Computed values

We ran DFT-PBEsol on K2Li2O4Th (C2/m) and found that its shortest Li–neighbor distance in the first coordination shell is 1.908 Å and its longest Li–neighbour distance in the first coordination sphere is 2.110 Å.